Simulation summary

Compound	Symmetry	Functional	Remark	Result
ordered Mn$_{2}$Ga$_{0.5}$Al$_{0.5}$	Cmmm	PET-OMat-S (machine-learned potential)	without LO-TO splitting	ω$_{max}$(Γ) 367 cm-1
Ge5Si3C6	Cm	MS-PBEl	-	density of states within about 0.4 eV of the Fermi energy 0.098 states/eV per atom